Calculated properties

1. KPdGe (space group P4/nmm, #129): r2SCAN+rVV10 theoretical band gap 0.00 eV
2. Y2ON (space group P4/mmm, #123), (001) face: r2SCAN surface energy 1.18 J/m²
3. LaNiBi2 (space group P4/nmm, #129): r2SCAN net moment 0.00 μB per atom
4. β-LiPb: r2SCAN+rVV10 density 8.15 g/cm³, energy above competing phases -28 meV/atom, cohesive energy 2.67 eV/atom, states at Fermi level 0.32 per eV per atom
5. NaNi3O6 (space group C2/m, #12): r2SCAN (remark: the magnetic order is undecided) net moment 0.00 μB per atom
6. Ba3Ir2Ga (space group P6_3/mmc, #194): r2SCAN volume 30.8 Å³ per atom
7. CuI with 20% CuBr, doped with 10^16.5 cm⁻³ Li, grown at 350 °C with anion share 0.81: VASP (PBEsol with hybrid band edges) log10 of the holes per cm³ 18.93, acceptor level 0.167 eV, log10 of the compensating charge per cm³ 18.41
8. Mo2C (space group Pbcn), (111) surface: PET-MAD (on structures that it relaxed, not DFT) barrier to splitting gaseous N2 by a learned potential, which relaxed the structures 0.00 eV, barrier to splitting adsorbed N2 by a learned potential, which relaxed the structures 0.59 eV
9. cation-first MgZn2CdSe4/InAs interface with InAs under −0.5% strain: PBEsol size of the barrier's strain 4.04 %
10. Ni6Ge6H (space group Cm, #8), no spin: r2SCAN density 7.76 g/cm³, cohesive energy 4.27 eV/atom, states at Fermi level 0.319 per eV per atom
11. PtSbP (space group Pbca, #61): HSE06+D3 volume 18.4 Å³ per atom
12. Ga-doped Ge (10^20.22 cm⁻³) grown at 900 °C: HSE (25% exact exchange in Si, 33% in Ge) defect energies with mass action log10 of the holes per cm³ 20.22, supersaturation -0.381 eV